DFT results

Calculations on S at a vacancy trap on the Ru sublattice of tetragonal Ru₂Al₃ (I4/mmm, tetragonal) with r2SCAN+rVV10 on rescaled r2SCAN geometries (remark: not checked against measurements) yield a log10 of the vacancy concentration per host atom required to trap 50% of the S at 100 °C of -46.9, a log10 of the vacancy concentration per host atom required to trap 50% of the S at 400 °C of -26.3 and a log10 of the vacancy concentration per host atom required to trap 50% of the S at 800 °C of -16.8.